DFT results

HSE06 hybrid DFT gives Ge on Zn's site in zinc-blende ZnSe (F-43m) (in its lowest form at each charge) (remark: not checked against measurements) a relaxation volume (charge +2, Fermi level at the valence band top) of 11.7 Å³, a relaxation volume (charge +2, Fermi level at the conduction band bottom) of 34.8 Å³, a slope of the formation energy with tensile biaxial strain in the (001) plane (charge +2, Fermi level at the valence band top) of -39 meV/% and a slope of the formation energy with tensile strain under uniaxial stress along [110] (charge +2, Fermi level at the valence band top) of -19 meV/%.
r²SCAN ΔSCF on r²SCAN+rVV10 geometries gives a C atom (in C4H10AlO; bonded to 3 H and Al) of the adsorbed product of the step N-H* + AlMe2(OiPr) → N-AlMe(OiPr)* + CH4 on SiO$_2$(101) (α-cristobalite, 4.9 NH$_2$ nm⁻²) (θ = 0.61 nm⁻²) (remark: not checked against measurements; one of several forms of this termination; the surface is metastable, as it has a lower form; the product may have lower forms) a core-level C 1s binding-energy shift (relative to C bonded to 3 H and Al in gaseous AlMe2(OiPr)) of -1.73 eV, an initial-state part of the C 1s shift (relative to C bonded to 3 H and Al in gaseous AlMe2(OiPr)) of -1.08 eV and a final-state (screening) part of the C 1s shift (relative to C bonded to 3 H and Al in gaseous AlMe2(OiPr)) of -0.65 eV.